First-principles data

Calculations on a neutral As vacancy (site 5 of 5) in Ga4Al2PAs5 [Pm] (24-atom cell) with mBEEF yield a calculated widest DOS gap near the Fermi level EF of 0.306 eV and a calculated highest occupied to lowest unoccupied eigenvalue gap of 0.000 eV. With r²SCAN, we obtain for the neutral B vacancy (V_B) (next to 4 P) in Al3B3P4As2 [P3m1] (48-atom cell) a maximum atom-resolved spin moment of 0.085 μB. Calculations on the (010) facet of calcium peroxide [Pna21] (5.4 Å film) with r²SCAN yield an electron affinity (EA) of 1.08 eV. With BEEF-vdW, we obtain for a neutral Pt vacancy (site 3 of 5) in CrRhPt14 [P4/mmm] (32-atom cell) a DOS near EF (about ±0.4 eV) of 1.390 states/eV per atom, a spin polarization P close to the Fermi level of 13.80 % and a maximum atom-resolved spin moment of 2.681 μB. Calculations on Ca4Po3Te [Pm-3m] with WC yield a hole conductivity effective mass (directional harmonic mean) of 0.238 m0. Calculations on the (010) facet of Zr3B4 [Immm] (8.8 Å film) with r²SCAN yield a specific surface energy of 3.17 J/m^2. With GFN1-xTB (tight binding), we obtain for Ga6As3P2Sb [Cm] a volume of 25.4 Å3/atom. Calculations on 2H β-gallium selenide with r²SCAN+D3(BJ) yield an a-axis length of 3.755 Å and a lattice parameter c of 16.18 Å. Measurements on it find a = 3.755 Å (β (GaS type), β assignment uncertain).